When Ti8C2N5 (space group P41212) is calculated with r2SCAN, the mass per unit volume is 5.12 g/cm3, the energy above the lowest-energy combination of other phases is -21 meV per atom, the E_coh is 6.78 eV atom⁻¹ and the electronic DOS g(E_F) is 0.29 per eV per atom.

We ran r2SCAN on orthorhombic FePt₂Ti (space group #59) and found that its mass per unit volume is 14.07 g/cm3, its energy above the lowest-energy combination of other phases is 37 meV per atom, its E_coh is 5.92 eV atom⁻¹ and its electronic DOS g(E_F) is 0.63 per eV per atom.

We ran r2SCAN on orthorhombic Ag₂Ba₆Hf₃Li₄O₂₄Sc₆Sr₆Te₆ (space group #71) and found that its mass per unit volume is 5.97 g/cm3, its energy above the lowest-energy combination of other phases is 39 meV per atom and its E_coh is 5.79 eV atom⁻¹.

When Ca7PbNb8F48 (space group R3m) is calculated with r2SCAN, the mass per unit volume is 2.92 g/cm3, the energy above the lowest-energy combination of other phases is 38 meV per atom and the E_coh is 5.27 eV atom⁻¹.